With PBEsol, we obtain for rhombohedral FrRb2Ag3Sb2 (R-3m, #166) (remark: doubtful) an orientationally averaged electronic relative permittivity ε_r,∞ of 8.419 and an orientationally averaged refractive index in the long-wavelength limit of 2.901. Calculations on rhombohedral BaCaSe2 (R-3m, #166) with r2SCAN yield an orientationally averaged electronic relative permittivity ε_r,∞ of 5.007, an orientationally averaged refractive index in the long-wavelength limit of 2.238 and a n_e − n_o of 0.018. Calculations on Ba4SbCl5 (Immm) with PBEsol (remark: doubtful) yield an orientationally averaged electronic relative permittivity ε_r,∞ of 4.220 and an orientationally averaged refractive index in the long-wavelength limit of 2.054. Calculations on SrBeSbH (P3m1) with r2SCAN yield an orientationally averaged electronic relative permittivity ε_r,∞ of 8.546 and an orientationally averaged refractive index in the long-wavelength limit of 2.923. Calculations on altaite (PbTe) (uniaxial strain ε = +1.2% along [111]) with PBEsol (remark: doubtful) yield an orientationally averaged electronic relative permittivity ε_r,∞ of 30.16 and an orientationally averaged refractive index in the long-wavelength limit of 5.492. In the lab, unstrained PbTe (Fm-3m) shows a refractive index of 5.66 (at 10000 nm, 300 K). In the lab, unstrained PbTe (cubic, Fm-3m) shows an electronic permittivity of 33. Calculations on CsPbSbBr6 (P312) with r2SCAN yield an orientationally averaged electronic relative permittivity ε_r,∞ of 3.391, an orientationally averaged refractive index in the long-wavelength limit of 1.841 and a n_e − n_o of -0.222. Calculations on monoclinic SiO2 (P21/c, #14) ((100) in-plane biaxial strain of +1.5%) with PBEsol yield an orientationally averaged electronic relative permittivity ε_r,∞ of 2.211 and an orientationally averaged refractive index in the long-wavelength limit of 1.487. Experimentally, unstrained SiO2 (amorphous, vitreous silica) has a refractive index of 1.45. Experimentally, unstrained SiO2 (α-quartz, P3121) has an electronic permittivity of 2.4. Calculations on tetragonal CuAl2AsSe2 (I-4m2, #119) with PBEsol (remark: doubtful) yield an orientationally averaged electronic relative permittivity ε_r,∞ of 8.956, a lattice thermal conductivity perpendicular to the c axis at 300 K of 10.99 W m⁻¹ K⁻¹ and an orientationally averaged refractive index in the long-wavelength limit of 2.993.